First-principles data

crystal & symmetry & functional & result \\
\hline
AgPtSe$_4$ & Imma & r²SCAN+rVV10 & interband imaginary permittivity ε″ at 0.5 eV 2.1; interband imaginary permittivity ε″ at 0.75 eV 3.7; interband imaginary permittivity ε″ at 1 eV 6.6; interband imaginary permittivity ε″ at 1.25 eV 7.2; interband imaginary permittivity ε″ at 1.5 eV 5.6; interband imaginary permittivity ε″ at 2 eV 14 \\
La$_4$SbTe$_3$ & Cmmm & r²SCAN+rVV10 & DOS-weighted average of E − E$_F$ over occupied Sb 5p states -2.56 eV; number of electrons in occupied 5s states per Te atom 1.6; DOS-weighted average of E − E$_F$ over occupied Te 5s states -12.22 eV; number of electrons in occupied 5p states per Te atom 4.4; DOS-weighted average of E − E$_F$ over occupied Te 5p states -3.98 eV \\
ZnGaAlTeSe$_3$ & P1 & r2SCAN & r2SCAN E$_g$ w/o SOC 2.23 eV \\
Sc$_3$Co$_7$B$_2$ & R$\bar{3}$m & r2SCAN & electronic DOS at the Fermi energy 0.46 per eV per atom \\